DFT results

HfZr2Se4S2 (P-3m1, no. 164) was studied in HSE, where its calculated band-gap energy equals 0.88 eV.

Within HSE, cubic perovskite thallium cadmium fluoride is found to have an average volume per atom of 17.6 Å3/atom.

Li2Te (lithium telluride) (P6_3/mmc, no. 194) was studied in an optimally tuned hybrid (PBE-based), where its tuned fraction of short-range exact exchange equals 44.3 % and its spread of the WF selected for tuning equals 2.88 Å².

CaLa4Si3O13 (P6_3, no. 173) was studied in r²SCAN, where its total magnetic moment per atom equals 0.00 μ_B/atom.

Within r²SCAN, K5Mo3Re8O31 (Amm2, no. 38) is found to have a calculated density of 7.09 g/cm3, a decomposition energy (negative if stable) of 69 meV per atom and an energy of cohesion of 5.52 eV/atom.

Within HSE, KAg3S2 (C2/m, no. 12) is found to have a calculated band-gap energy of 1.08 eV.

Within rev-vdW-DF2, ThI3F (C2/m, no. 12) is found to have an E_form of -1.96 eV/atom.

LaInS2 (R-3m, no. 166) was studied in DD-r²SCANH with spin-orbit coupling, where its calculated band-gap energy equals 2.28 eV.